Computed values

wurtz-stannite Li2CdGeO4 by diffusion Monte Carlo on cohesion (with LDA's fixed nodes) => DMC cohesive energy 4.37 eV atom⁻¹